## β-Ga2O3 in C2/m, Li on Ga's site next to S on O's site, charge +1, spin 1/2, on the Ga site with 4 O at a mean 1.84 Å and the O site with 3 Ga at a mean 1.91 Å, about C1 symmetry, nucleus: Ga with 4 O at 1.81 to 1.94 Å, 2.94 Å from the atom with the most spin
hybrid DFT (HSE06) results
remark: this charge is never the stable one; the isotropic part lacks core polarization
Fermi contact term for ⁶⁹Ga: 19.3 MHz
axial hyperfine coupling constant b of ⁶⁹Ga (with A∥ = a + 2b): 2.88 MHz

## wurtzite gallium nitride in P63mc, hexagonal, Au_i defect, charge +2, spin 1/2, about Cs symmetry, nucleus: Ga with 4 N at 1.89 to 1.93 Å, 1.89 Å from the atom with the most spin, mean of 2 alike
hybrid DFT (HSE06) results
remark: the isotropic part lacks core polarization
Fermi contact term for ⁶⁹Ga: -78.0 MHz
axial hyperfine coupling constant b of ⁶⁹Ga (with A∥ = a + 2b): 0.83 MHz

## zinc-blende gallium arsenide, Pd_Ga defect, charge 0, spin 3/2, about Td symmetry, nucleus: Ga with 4 As at 2.45 Å, 6.92 Å from the atom with the most spin, mean of 12 alike
DD-PBE0 on HSE06 geometries results
remark: the ground state is unsure; the isotropic part lacks core polarization
Fermi contact term for ⁶⁹Ga: 0.95 MHz
axial hyperfine coupling constant b of ⁶⁹Ga (with A∥ = a + 2b): 0.20 MHz

## HfZrO4 (HZO) in Pc, monoclinic, Ga_Hf-F_O complex, polar orthorhombic phase, Hf and Zr in alternate (001) planes, charge -1, spin 1/2, on the O site with 2 Hf and 1 Zr at a mean 2.11 Å, about C1 symmetry, nucleus: Ga with 3 O at 1.97 to 2.00 Å, part of the defect and with the most spin
hybrid DFT (HSE06) results
remark: this charge is never the stable one; the isotropic part lacks core polarization
Fermi contact term for ⁶⁹Ga: 7521 MHz
axial hyperfine coupling constant b of ⁶⁹Ga (with A∥ = a + 2b): 45.3 MHz

## rutile germania in P42/mnm, tetragonal, Ga_Ge-Ga_Ge complex, charge 0, spin 1, about Cs symmetry, nucleus: Ga with 6 O at 1.87 to 2.08 Å, part of the defect, 2.04 Å from the atom with the most spin
hybrid DFT (HSE06) results
remark: the isotropic part lacks core polarization
Fermi contact term for ⁶⁹Ga: -36.4 MHz
axial hyperfine coupling constant b of ⁶⁹Ga (with A∥ = a + 2b): -0.79 MHz

## zinc-blende GaP in F-43m, Si on Ga's site next to a vacancy of P, charge +1, spin 1/2, about Cs symmetry, nucleus: Ga with 4 P at 2.35 to 2.39 Å, 3.91 Å from the atom with the most spin, mean of 2 alike
PBEsol on HSE06 geometries results
remark: this charge is never the stable one; the isotropic part lacks core polarization
Fermi contact term for ⁶⁹Ga: 89.9 MHz
axial hyperfine coupling constant b of ⁶⁹Ga (with A∥ = a + 2b): 6.73 MHz

## cubic indium(III) oxide, Mo_In-Ga_In complex, charge +1, spin 1, on the In site with 6 O at a mean 2.18 Å and the In site with 6 O at a mean 2.19 Å, about C1 symmetry, nucleus: Ga with 6 O at 2.00 to 2.24 Å, part of the defect, 3.35 Å from the atom with the most spin
DD-PBE0 on HSE06 geometries results
remark: the isotropic part lacks core polarization
Fermi contact term for ⁶⁹Ga: 60.3 MHz
axial hyperfine coupling constant b of ⁶⁹Ga (with A∥ = a + 2b): 1.29 MHz

## α-Al2O3 in R-3c, Ga on Al's site next to a vacancy of O, charge -1, spin 1/2, about C1 symmetry, nucleus: Ga with 3 O at 1.99 to 2.21 Å, part of the defect and with the most spin
DD-PBE0 on HSE06 geometries results
remark: the isotropic part lacks core polarization
Fermi contact term for ⁶⁹Ga: 589 MHz
axial hyperfine coupling constant b of ⁶⁹Ga (with A∥ = a + 2b): 116 MHz

## wurtzite aluminum nitride, H_i-Ga_Al complex, charge 0, spin 1/2, about Cs symmetry, nucleus: Ga with 4 N at 1.94 to 1.95 Å, part of the defect, 2.46 Å from the atom with the most spin
hybrid DFT (HSE06) results
remark: this charge is never the stable one; the isotropic part lacks core polarization
Fermi contact term for ⁶⁹Ga: 18.4 MHz
axial hyperfine coupling constant b of ⁶⁹Ga (with A∥ = a + 2b): 1.35 MHz